Y2SiSe (P4/mmm), neutral Y vacancy (next to 4 Se and 2 Si), supercell size: 32 atoms, reference: pure elements by TM (remark: doubtful: it includes the strain energy of another functional's geometry) => formation energy 4.28 eV
NbWRuCo5 (Pmm2), neutral antisite W on the Nb sublattice, supercell size: 32 atoms, reference: pure elements by rev-vdW-DF2 (remark: doubtful: it includes the strain energy of another functional's geometry) => formation energy 0.39 eV